Computed values

We ran GGA-PBEsol on a neutral P vacancy in Li1 Ni1 O7 P2 in C2 (33-atom cell, from the pure elements) and found that its formation energy is 10.07 eV.
When a neutral Li interstitial in Al1 In1 Mg2 O10 P2 in P21 (32-atom cell, from the pure elements) is calculated with AM05 (remark: doubtful: it includes the strain energy of another functional's geometry), the formation energy is -0.11 eV.
When a neutral N vacancy (next to 4 Hf and 2 Zr) in Hf3 N4 Zr1 in Pm-3m (32-atom cell, from the pure elements) is calculated with SevenNet-l3i5 (machine-learned potential), the formation energy is 2.90 eV.
When a neutral H interstitial in C1 Nb1 in F-43m (32-atom cell, C-rich) is calculated with PET-OMat-S (machine-learned potential), the formation energy is 0.07 eV.
When neutral Si on the Ti site (site 2 of 3) in Si4 Ta1 Ti3 in Pmmm (32-atom cell, from the pure elements) is calculated with PET-MAD-S 1.6 (machine-learned potential), the formation energy is 1.91 eV.
When a neutral P interstitial in Al1 P1 S2 Se2 in P-4 (24-atom cell, from the pure elements) is calculated with r2SCAN+rVV10 (remark: doubtful: it includes the strain energy of another functional's geometry), the formation energy is 1.58 eV.
We ran PET-OMAD-S (machine-learned potential) on a neutral Nb vacancy in Al1 N2 Nb1 in P-3m1 (under +2.4% of biaxial strain in the (0001) plane (on the ordered crystal's own axes), 36-atom cell, from the pure elements) and found that its formation energy is 2.39 eV.
When a neutral Zn vacancy in MgZnO2 in P-4m2 (32-atom cell, from the pure elements) is calculated with GGA-PBE (remark: doubtful: it includes the strain energy of another functional's geometry), the formation energy is 5.95 eV.